## AgPS2 (C2/c)
DFT (r2SCAN) results
remark: without LO-TO splitting
highest optical phonon frequency at Γ: 486 cm-1

## tetragonal BaHI (No. 129)
r2SCAN+rVV10 results
remark: without LO-TO splitting
highest optical phonon frequency at Γ: 823 cm-1